Computed values

| Formula | Symmetry | Case | Functional | Result |
|---|---|---|---|---|
| Co₅Ni₂Si₂Ge₂ | P3m1 | - | PBEsol | density of states within about 0.4 eV of the Fermi level 0.928 states/eV per atom; spin polarisation near the Fermi level -2.80 %; largest spin moment on one atom 0.086 μB |
| ZrMoN₂ | P6̄ | - | PBEsol | density of states within about 0.4 eV of the Fermi level 0.201 states/eV per atom |
| Ti3NbSi2 | Cmme | - | OFR2 | density of states within about 0.4 eV of the Fermi level 0.622 states/eV per atom |
| Zr₄S₂Se₅Te | P3m1 | -1.5% (0001) biaxial strain | rSCAN | density of states within about 0.4 eV of the Fermi level 0.186 states/eV per atom |
| Ti₂PtAl₃ | P6₃/mmc | +1% (0001) biaxial strain | r2SCAN | density of states within about 0.4 eV of the Fermi level 0.476 states/eV per atom; spin polarisation near the Fermi level -15.43 %; largest spin moment on one atom 1.043 μB |
| CaMo₂O₅ | Pmmn | - | r2SCAN | density of states within about 0.4 eV of the Fermi level 0.407 states/eV per atom |
| Ta4VW | Pmmm | - | GAM | density of states within about 0.4 eV of the Fermi level 1.238 states/eV per atom |
| α-Ti₃C₂Si | - | - | MS1 | density of states within about 0.4 eV of the Fermi level 0.297 states/eV per atom |